Computed values

- Cu (space group Fm-3m), Zr-C pair (Zr on Cu's site and interstitial C), 108-site supercell, 4.10 Å apart, sharing 1 host neighbour, C beside 6 Cu: RPBE on rescaled r2SCAN geometries (remark: not checked against measurements) binding energy (positive if they attract) 0.011 eV